Task: estimate the r2SCAN+D3(BJ) result for a (010)-oriented Cd4ZnS4Se surface in Imm2 (6.1 Å film).
Answer: specific surface energy 0.60 J/m²

Q: What does DFT-PBEsol give for a (110)-oriented TiAu2Al surface in P4/mmm (6.5 Å film)?
A: The specific surface energy is 1.31 J/m².

Q: What does PBEsol+SOC give for a (110)-oriented FeCr2Se4 surface in C2/m (10.2 Å film)?
A: The specific surface energy is 0.82 J/m².

Q: What does DFT (r2SCAN) give for a (100)-oriented Zr2TiSi2 surface in P4/mbm (3.4 Å film)?
A: The specific surface energy is 2.47 J/m².